BGeNaO4 in I-4 by r²SCAN -> formation energy -2.2 eV per atom
Fe13Zn3 in Amm2 by r²SCAN -> formation energy 0.0 eV per atom
CoFe4Ga in P4/mmm by r²SCAN -> formation energy -0.1 eV per atom
Co4GaSn3 in R3 by r²SCAN -> formation energy 0.1 eV per atom
η2-AlCu by r²SCAN -> formation energy -0.2 eV per atom [experimental value: formation enthalpy = -39.9 kJ/mol, or -0.207 eV/atom (η2)]
Sm2Zr2O7 in Fd-3m by HSE -> formation energy -3.6 eV per atom [experimental value: formation enthalpy = -4130 kJ/mol (298 K)]
ITcY in R-3m by r²SCAN -> formation energy -0.9 eV per atom
SiTbTi in P4/nmm by r²SCAN -> formation energy -0.7 eV per atom
KCa5Mg5AlSi12O36 in C2 by r²SCAN -> formation energy -3.2 eV per atom
Sc5Si2Te2 in Cmce by r²SCAN -> formation energy -1.1 eV per atom
CSnZr2 MAX phase by r²SCAN -> formation energy -0.9 eV per atom
Zr2CuSb3 in P-4m2 by HSEsol -> formation energy -0.6 eV per atom
Al2MgSe4 in I-4 by r2SCAN+rVV10 -> formation energy -1.2 eV per atom
SiTaTi in Fddd by r²SCAN -> formation energy -0.7 eV per atom
CrFeO3 in R-3 by r²SCAN -> formation energy -2.1 eV per atom
GaMn6N2Zn in Fm-3m by r²SCAN -> formation energy -0.4 eV per atom